HSE06 on r2SCAN+rVV10 geometries gives the tetragonal (P42/nmc) phase of HfO2 doped with Sc on 18.8% of cation sites, with 4.69% of the O sites vacant for charge compensation (stress-free, Hf26Sc6O61 SQS supercell, one configuration) (remark: not checked against measurements; the polar phase is strongly distorted; a more distorted form of the stress-free polar phase is lower; the tetragonal cell is distorted, and is tetragonal only on average; nearer to cubic than to tetragonal) a highest filled level relative to the polar Pca21 phase's (aligned at the anions) of -0.17 eV and a lowest empty level relative to the polar Pca21 phase's (aligned at the anions) of 0.29 eV.

HSE06 on r2SCAN+rVV10 geometries predicts that Lu-doped m-Hf0.5Zr0.5O2 (P21/c), 18.8 cat% Lu, with 4.69% compensating O vacancies (stress-free, Hf13Zr13Lu6O61 SQS supercell, one configuration) (remark: not checked against measurements; the polar phase is strongly distorted; the monoclinic phase is strongly distorted) has a highest filled level relative to the polar Pca21 phase's (aligned at the anions) of -0.01 eV and a lowest empty level relative to the polar Pca21 phase's (aligned at the anions) of 0.36 eV.

HSE06 on r2SCAN+rVV10 geometries gives La/Ta co-substituted HfO2 (monoclinic, P21/c) with cation fractions of 6.25% and 6.25%, respectively (stress-free, Hf28La2Ta2O64 SQS supercell, one configuration) (remark: not checked against measurements) a highest filled level relative to the polar Pca21 phase's (aligned at the anions) of 0.01 eV and a lowest empty level relative to the polar Pca21 phase's (aligned at the anions) of -0.08 eV.

HSE06 on r2SCAN+rVV10 geometries gives antipolar orthorhombic (Pbca) HfO2 with Sb on 18.8% of the cation sites and compensating vacancies on 4.69% of the O sites (stress-free, one quasi-random Hf26Sb6O61 cell) (remark: not checked against measurements; a more distorted form of the stress-free antipolar phase is lower) a highest filled level relative to the polar Pca21 phase's (aligned at the anions) of 0.27 eV and a lowest empty level relative to the polar Pca21 phase's (aligned at the anions) of -0.19 eV.

HSE06 on r2SCAN+rVV10 geometries predicts that antipolar orthorhombic (Pbca) HfO2 with Y on 12.5% of the cation sites and compensating vacancies on 3.12% of the O sites, with the dopants filling adjacent cation planes in turn, normal to the polar phase's a axis (Hf28Y4O62 supercell, zero stress) (remark: not checked against measurements) has a highest filled level relative to the polar Pca21 phase's (aligned at the anions) of -0.08 eV and a lowest empty level relative to the polar Pca21 phase's (aligned at the anions) of -0.09 eV.

HSE06 on r2SCAN+rVV10 geometries predicts that tetragonal ZrO2:La,Ta (P42/nmc, 3.12% La and 3.12% Ta relative to all cations) (stress-free, Zr30LaTaO64 SQS supercell, one configuration) (remark: not checked against measurements) has a highest filled level relative to the polar Pca21 phase's (aligned at the anions) of -0.14 eV and a lowest empty level relative to the polar Pca21 phase's (aligned at the anions) of 0.15 eV.

HSE06 on r2SCAN+rVV10 geometries predicts that non-polar orthorhombic (Pbcn) HfO2 with Sn on 6.25% of the cation sites (stress-free, one quasi-random Hf30Sn2O64 cell) (remark: not checked against measurements) has a highest filled level relative to the polar Pca21 phase's (aligned at the anions) of -0.38 eV and a lowest empty level relative to the polar Pca21 phase's (aligned at the anions) of 0.14 eV.

HSE06 on r2SCAN+rVV10 geometries gives monoclinic (P21/c) HfO2 with La on 6.25% of the cation sites, Ce on 3.12% of the cation sites and compensating vacancies on 1.56% of the O sites (stress-free, one quasi-random Hf29La2CeO63 cell) (remark: not checked against measurements) a highest filled level relative to the polar Pca21 phase's (aligned at the anions) of 0.02 eV and a lowest empty level relative to the polar Pca21 phase's (aligned at the anions) of -0.37 eV.

HSE06 on r2SCAN+rVV10 geometries gives the tetragonal (P42/nmc) phase of ZrO2 doped with Yb on 6.25% of cation sites, with 1.56% of the O sites vacant for charge compensation (stress-free, Zr30Yb2O63 SQS supercell, one configuration) (remark: not checked against measurements; 4f levels left out) a highest filled level relative to the polar Pca21 phase's (aligned at the anions) of -0.12 eV and a lowest empty level relative to the polar Pca21 phase's (aligned at the anions) of 0.66 eV.

HSE06 on r2SCAN+rVV10 geometries predicts that W-doped t-Hf0.5Zr0.5O2 (P42/nmc) with 6.25% of cation sites substituted and 3.12% of cation sites vacant for charge compensation (stress-free, Zr15Hf14W2O64 SQS supercell, one configuration) (remark: not checked against measurements; the tetragonal cell is distorted, and is tetragonal only on average) has a highest filled level relative to the polar Pca21 phase's (aligned at the anions) of -0.20 eV and a lowest empty level relative to the polar Pca21 phase's (aligned at the anions) of 0.28 eV.

HSE06 on r2SCAN+rVV10 geometries predicts that antipolar Pbca-HfO2 with 25% of the host cations replaced by titanium (stress-free, Hf24Ti8O64 SQS supercell, one configuration) (remark: not checked against measurements) has a highest filled level relative to the polar Pca21 phase's (aligned at the anions) of -0.09 eV and a lowest empty level relative to the polar Pca21 phase's (aligned at the anions) of -0.17 eV.

HSE06 on r2SCAN+rVV10 geometries gives the antipolar Pbca phase of ZrO2 with 3.12% cation-site Sc and 1.56% anion-site F substitution (stress-free, Zr31ScO63F SQS supercell, one configuration) (remark: not checked against measurements) a highest filled level relative to the polar Pca21 phase's (aligned at the anions) of -0.12 eV and a lowest empty level relative to the polar Pca21 phase's (aligned at the anions) of -0.16 eV.

HSE06 on r2SCAN+rVV10 geometries predicts that the antipolar Pbca phase of Hf0.5Zr0.5O2 with 6.25% cation-site Ta and 3.12% anion-site N substitution (stress-free, Hf15Zr15Ta2O62N2 SQS supercell, one configuration) (remark: not checked against measurements) has a highest filled level relative to the polar Pca21 phase's (aligned at the anions) of -0.12 eV and a lowest empty level relative to the polar Pca21 phase's (aligned at the anions) of -0.17 eV.

HSE06 on r2SCAN+rVV10 geometries gives monoclinic HfO2, space group P21/c, anion-doped with nitrogen (3.12% of anion sites) and containing 1.56% compensating oxygen vacancies (Hf32O61N2 supercell, zero stress) (remark: not checked against measurements) a highest filled level relative to the polar Pca21 phase's (aligned at the anions) of -0.09 eV and a lowest empty level relative to the polar Pca21 phase's (aligned at the anions) of 0.16 eV.

HSE06 on r2SCAN+rVV10 geometries gives monoclinic (P21/c) Hf0.5Zr0.5O2 with Sr on 6.25% of the cation sites and compensating vacancies on 3.12% of the O sites (stress-free, one quasi-random Hf15Zr15Sr2O62 cell) (remark: not checked against measurements) a highest filled level relative to the polar Pca21 phase's (aligned at the anions) of 0.00 eV and a lowest empty level relative to the polar Pca21 phase's (aligned at the anions) of 0.20 eV.

HSE06 on r2SCAN+rVV10 geometries gives the tetragonal (P42/nmc) phase of HfO2 doped with Ni on 6.25% of cation sites, with 3.12% of the O sites vacant for charge compensation (stress-free, Hf30Ni2O62 SQS supercell, one configuration) (remark: not checked against measurements; the tetragonal cell is distorted, and is tetragonal only on average) a highest filled level relative to the polar Pca21 phase's (aligned at the anions) of 0.09 eV and a lowest empty level relative to the polar Pca21 phase's (aligned at the anions) of 0.57 eV.

HSE06 on r2SCAN+rVV10 geometries predicts that lanthanum–germanium co-doped tetragonal ZrO2 (P42/nmc), on 6.25% and 3.12% of cation sites respectively, with 1.56% of O sites vacant as compensation (stress-free, Zr29La2GeO63 SQS supercell, one configuration) (remark: not checked against measurements) has a highest filled level relative to the polar Pca21 phase's (aligned at the anions) of -0.13 eV and a lowest empty level relative to the polar Pca21 phase's (aligned at the anions) of 0.08 eV.